With GFN1-xTB (tight binding), we obtain for trigonal AlGaP2 in P3m1, No. 156 an atomic volume of 22 A^3/atom.